Simulation summary

Formula  Space group  Method  N(EF) with SOC [per eV per atom]
Pd5In2Sn  I4/mmm  r2SCAN meta-GGA  0.39